LDA (VWN) run on trigonal BaMgCu2P2 (space group #164), +1% isotropic strain within the (11-20) plane finished: density of states within about 0.2 eV of the Fermi level = 0.129 states/eV per atom
WC run on tetragonal Li5Cu (space group #123), same cell size and shape as Ag5Cu finished: density of states within about 0.2 eV of the Fermi level = 0.418 states/eV per atom
HSE06 run on cubic AgNiP (space group #216) finished: density of states within about 0.2 eV of the Fermi level = 0.461 states/eV per atom, mean Fermi velocity = 8.576 10⁵ m/s
HSE06 run on In (space group I4/mmm), -2% uniaxial strain along [001] finished: density of states within about 0.2 eV of the Fermi level = 0.388 states/eV per atom, mean Fermi velocity = 17.04 10⁵ m/s
LDA run on rhombohedral SbB4P3As2 (space group #160), under 6 GPa finished: density of states within about 0.2 eV of the Fermi level = 0.105 states/eV per atom
r2SCAN+D3(BJ) run on orthorhombic BaAgO2 (space group #63) finished: density of states within about 0.2 eV of the Fermi level = 0.735 states/eV per atom
TM run on α-titanium finished: density of states within about 0.2 eV of the Fermi level = 1.031 states/eV per atom, mean Fermi velocity = 2.872 10⁵ m/s
LDA run on monoclinic dinickel boride (space group #12) finished: density of states within about 0.2 eV of the Fermi level = 0.460 states/eV per atom